Computed values

compound, symmetry, system, theory, remark, result
TiNbCo4, "F-43m, #216", +1.2% (111) biaxial strain, TPSS, -, total magnetic moment per atom 0.24 Bohr magnetons per atom
NaInO2, "C2/m, #12", same cell size and shape as NaFeO2, DFT-PBE, -, directionally averaged hole effective mass (harmonic mean) 1.091 m_e
PtCoNi2, R3m, -, EAM (force field), -, elastic tensor component C44 57.23 GPa; Poisson's ratio (Voigt–Reuss–Hill average) 0.348; longitudinal acoustic velocity (polycrystalline average) 4.488 km s⁻¹; polycrystalline transverse sound velocity 2.169 km s⁻¹; Debye temperature Θ_D from the average sound velocity 317.8 K
chalcopyrite MgSiN2, "I-42d, #122", +2.25% (001) biaxial strain, DFT-PBE, -, out-of-plane strain normal to (001) -3.495 %
Zn5S2Se3, I-4m2, +1.5% biaxial strain in the (100) plane, PBE+D3(BJ), -, directionally averaged hole effective mass (harmonic mean) 0.281 m_e; strain energy E_s 3.147 meV/atom; average of the two in-plane principal stresses (tension taken as positive) 1.857 GPa
CaMg2PBi, "P3m1, #156", +3.6% (11-20) biaxial strain, DFT-PBE, doubtful: the gap is so narrow that the bands may be inverted, CBM effective mass 0.11 m_e
ordered Sn0.125Si0.875C, "Pm, #6", -, GFN1-xTB (tight binding), -, V/N 11.5 Å^3/atom
SnGeSb4Te8, R-3m, -, DFT-HSE06, -, calculated minimum vertical band gap 0.380 eV
CuAu-ordered Ga0.5In0.5P, "P-4m2, #115", -, PET-OMat-S (machine-learned potential), -, formation energy -0.30 eV per atom
KCO2, "Pbam, #55", -, DFT-PBEsol, -, calculated E_gap 2.71 eV
CuZnSn2O6, "R3, #146", -, DFT-r2SCAN, -, N(E_F) 0.501 states/eV per atom; spin polarisation of the electronic states near the Fermi level -100 %; maximum site-projected spin moment 0.683 Bohr magnetons
TiMoVN3, Imm2, -, DFT-PBEsol, -, density of states within about 0.2 eV of the Fermi energy 0.631 states/eV per atom